DFT results

[r2SCAN] scandium niobium carbide (ScNbC) (space group Pmmn): Nb quadrupolar coupling constant C_Q (absolute value) = 87.9 MHz, highest Nb NQR frequency = 14.6 MHz, EFG tensor eigenvalue V_zz for C = -0.50 ×10²¹ V/m², electric field gradient asymmetry η at the carbon nucleus = 0.52
[r2SCAN] BiBSe3O9 (space group P21/c): B quadrupolar coupling constant C_Q (absolute value) = 0.427 MHz, highest B NQR frequency = 0.232 MHz
[r2SCAN+U+rVV10] KVCl5 (space group Imm2): V quadrupolar coupling constant C_Q (absolute value) = 10.2 MHz, highest V NQR frequency = 2.05 MHz
[r2SCAN] intermetallic BaIr2Zn (space group R-3m): Zn quadrupolar coupling constant C_Q (absolute value) = 35.2 MHz, highest Zn NQR frequency = 10.6 MHz
[r2SCAN+U+rVV10] potassium sodium iron iodide (KNaFe2I8) (space group C2/m): Na quadrupolar coupling constant C_Q (absolute value) = 0.333 MHz, highest Na NQR frequency = 0.188 MHz, EFG tensor eigenvalue V_zz for Fe = -1.72 ×10²¹ V/m², electric field gradient asymmetry η at the iron nucleus = 0.02
[r2SCAN] Hf4AlSi (space group I422): Al quadrupolar coupling constant C_Q (absolute value) = 10.0 MHz, highest Al NQR frequency = 3.00 MHz, EFG tensor eigenvalue V_zz for Si = 1.88 ×10²¹ V/m², electric field gradient asymmetry η at the silicon nucleus = 0.00
[r2SCAN+U] barium strontium iron oxide (BaSrFe2O6) (space group P4/mmm): Sr quadrupolar coupling constant C_Q (absolute value) = 2.91 MHz, highest Sr NQR frequency = 0.484 MHz, EFG tensor eigenvalue V_zz for Fe = 0.05 ×10²¹ V/m², electric field gradient asymmetry η at the iron nucleus = 0.00
[r2SCAN+rVV10] ZnIBr (space group Ima2): I quadrupolar coupling constant C_Q (absolute value) = 654 MHz, highest I NQR frequency = 195 MHz, EFG tensor eigenvalue V_zz for Br = -25.5 ×10²¹ V/m², electric field gradient asymmetry η at the bromine nucleus = 0.03, Br quadrupolar coupling constant C_Q (absolute value) = 191 MHz, highest Br NQR frequency = 95.4 MHz
[r2SCAN] manganese titanium sulfide (MnTiS3) (space group R-3): Ti quadrupolar coupling constant C_Q (absolute value) = 1.50 MHz, highest Ti NQR frequency = 0.322 MHz, EFG tensor eigenvalue V_zz for S = -3.46 ×10²¹ V/m², electric field gradient asymmetry η at the sulfur nucleus = 0.31, S quadrupolar coupling constant C_Q (absolute value) = 5.80 MHz, highest S NQR frequency = 2.95 MHz
[r2SCAN+U] bismuth copper fluoride (BiCuF5) (space group C2/c): Cu quadrupolar coupling constant C_Q (absolute value) = 120 MHz, highest Cu NQR frequency = 63.6 MHz
[r2SCAN] sodium hydrazinidoborane (space group P21/c): B quadrupolar coupling constant C_Q (absolute value) = 0.301 MHz, highest B NQR frequency = 0.153 MHz
[r2SCAN] BaGa2GeO6 (space group C2/c): Ga quadrupolar coupling constant C_Q (absolute value) = 32.4 MHz, highest Ga NQR frequency = 18.6 MHz, EFG tensor eigenvalue V_zz for Ge = -2.68 ×10²¹ V/m², electric field gradient asymmetry η at the germanium nucleus = 0.81, Ge quadrupolar coupling constant C_Q (absolute value) = 12.7 MHz, highest Ge NQR frequency = 2.00 MHz